Calculated properties

r2SCAN meta-GGA gives the bismuth oxide Bi13O20 in I23, #197 a rigidity modulus of 33 GPa and an E-modulus of 83 GPa.
r2SCAN+rVV10 gives the copper gold tantalum telluride Cu2AuTaTe4 in P-3m1, #164 a rigidity modulus of 19 GPa and an E-modulus of 52 GPa.
r2SCAN meta-GGA gives the magnesium aluminum oxide Mg3Al13O2 in P-3m1, #164 a rigidity modulus of 51 GPa and an E-modulus of 130 GPa.
r2SCAN meta-GGA predicts that the barium silver mercury antimonide Ba3AgHgSb3 in P-6, #174 has a rigidity modulus of 20 GPa and an E-modulus of 50 GPa.
r2SCAN meta-GGA predicts that Cu3NbTe2S2 in Cmm2, #35 has a rigidity modulus of 26 GPa and an E-modulus of 64 GPa.
r2SCAN meta-GGA gives La3BiThSbHO3 in Pmm2 a rigidity modulus of 39 GPa and an E-modulus of 102 GPa.
r2SCAN meta-GGA gives the yttrium tungsten nitride YWN3 in R-3, #148 a rigidity modulus of 77 GPa and an E-modulus of 204 GPa.
r2SCAN meta-GGA gives the cadmium indium sulfide CdIn2S4 in P-42m, #111 a rigidity modulus of 18 GPa and an E-modulus of 46.7 GPa.
r2SCAN+U gives the nickel oxide Ni9O14 in P-1, #2 a rigidity modulus of 75 GPa and an E-modulus of 190 GPa.
r2SCAN meta-GGA gives Fe14CoAl in Cmmm a rigidity modulus of 79 GPa and an E-modulus of 206 GPa.
DFT (PBEsol) gives LuHfN2 in I41/amd a rigidity modulus of 179 GPa and an E-modulus of 430 GPa.
r2SCAN meta-GGA gives CdInPS in R3m a rigidity modulus of 26 GPa and an E-modulus of 68 GPa.